Crystal & Symmetry & Theory & Result \\
\hline
CdK$_{4}$P$_{2}$ & R-3m, no. 166 & GW (G0W0 from r2SCAN) & calculated minimum direct band gap 2.06 eV; quasiparticle residue at the top of the valence band 0.72; Z(CBM) 0.79; calculated SOC-corrected band gap 1.97 eV; calculated min. direct gap (incl. SOC) 2.04 eV \\
LaNiO$_{4}$ & P-1, no. 2 & hybrid DFT (HSE06) & calculated minimum direct band gap 2.68 eV \\